compound  system  method  remark  result
Cl-covered monoclinic HfO₂(-111), 9.2 Cl atoms/nm²  reaction Hf(NMe2)3* + Cl* + HNMe2(g) → Hf(NMe2)4* + HCl(g) at a top Hf atom (originally bonded to 4 O and 3 Cl), 1.31 nm² supercell  ωB97M-V//r2SCAN+rVV10  not checked against measurements; a state may be metastable; includes the strain of a crowded layer; may include a rearrangement of the surface  ligand-uptake reaction energy 1.82 eV
a-La₂Si₂O₇  reaction Si-O + H2O → Si-OH + H-O of one molecule with one Si-O bond, single reaction site chosen for low E_product, 1.62 Å bond, first shell of attacked Si: 4 O, of leaving O: 1 Si and 2 La, θ at O = 100° and 145° relative to the bond  transition-state theory on r2SCAN+rVV10  not checked against measurements; a learned potential made the glass; other bonds change too; may be several orders of magnitude too high; the search is unsure in glasses with a metal; includes the molecule's move from another atom, where it may react more easily; a higher saddle may lie on the way; no tunnelling or back reaction  log₁₀ of the elementary-step rate constant in s⁻¹ once the molecule has reached the bond, at 25 °C -7.3